[r2SCAN+rVV10] clean (0001) surface of ruthenium, reaction Ru(cymene)(chd) → C16H21Ru* + H* (by C-H scission; Ru(cymene)(chd) = (1,3-cyclohexadiene)(p-cymene)ruthenium) at a full inhibitor layer of butanethiol (bound by BuSH → C4H9S* + ½ H2; 5.7 per nm²), less one molecule per cell,, cell footprint 1.57 nm² (remark: not checked against measurements): reaction energy to the adsorbed products, relative to the separated reactants = -0.14 eV